Computed values

At the r2SCAN+rVV10 level, H2O adsorbed on a full inhibitor layer of ethanol (bound by EtOH → C2H5O* + ½ H2; 6.7 per nm²) on clean (110) surface of tungsten (in-plane cell area 1.48 nm²) (remark: includes a rearrangement of the surface) shows a shortest oxygen–tungsten distance, from the molecule to the surface of 2.15 angstrom, a shortest hydrogen–oxygen distance, from the molecule to the surface of 1.40 angstrom, a largest O-H bond stretch on adsorption of 10 % and a q$_{Bader}$ of the adsorbed molecule of 0.00 e.